compound & symmetry & case & functional & remark & result \\
\hline
CaGePRh$_2$ & I4mm, No. 107 & - & SevenNet-0 (machine-learned potential) & without LO-TO splitting & highest Γ-point phonon frequency 287 cm^-1 \\
Bi$_2$PdY$_6$ & P31m, No. 157 & - & r2SCAN-L & - & electronic DOS in a window of about ±0.4 eV centered on the Fermi energy 1.208 states/eV per atom \\
CsF$_3$Na$_2$(010) surface & Immm, No. 71 & 9.1 Å thick film & HSE06 & - & theoretical band gap 6.75 eV \\
Bi$_4$Sc$_5$Te & I4/m, No. 87 & - & MACE-MPA-0 (machine-learned potential) & - & cell volume per atom 27.0 Å3/atom \\
BaSrCu2Si2 & - & (11-20) film, about 8 Å thick, with Ca for the outermost Ba & PBEsol & - & E$_{vac}$ − E$_F$ 3.62 eV \\
CuNi$_4$Sc & F-43m, No. 216 & neutral Cu-on-Ni antisite defect, 24-atom supercell, referenced to the pure elements & MACE-MPA-0 (machine-learned potential) & - & energy of formation 0.15 eV \\
MgS$_4$ScTi & Imma, No. 74 & substitutional Co on the Ti site, substitution level 1/4 & PBEsol+DMFT & - & maximum long-time d-shell magnetic moment in the paramagnetic phase 2.031 μB; instantaneous d-shell moment (maximum over sites) 2.150 μB \\
Bi3SbTe6 & P21/m & (010) surface, 4.3 Å film & PBEsol & - & VBM depth below vacuum 5.01 eV \\
LaSTe$_2$ & Cmcm, No. 63 & - & rVV10 & - & cell volume per atom 29.8 Å3/atom \\
Al$_5$As$_3$InSb$_3$ & P3m1, No. 156 & substitutional Pb on the In site, substitution level 1/4 & optB88-vdW & doubtful: it includes the strain energy of another functional's geometry & energy of substitution 1.24 eV \\
elpasolite CrF$_6$K$_2$Na(110) surface & - & 8.8 Å thick film & r2SCAN & - & largest local magnetic moment (spin contribution) 2.540 μB \\
Hf3Si3N8 & C2 & neutral Si vacancy (site 2 of 2), 28-atom cell & mBJ & doubtful: the cell, or its vacuum, may be too small for this result & total magnetization of the cell 2 μB; largest local magnetic moment (spin contribution) 0.438 μB \\